Simulation summary

cubic V₃Hg (space group Pm3̄n) was studied in PBEsol, where its bulk modulus equals 181 GPa. Cs3RbAu2HCl (space group Pm) was studied in PBEsol, where its bulk modulus equals 11 GPa.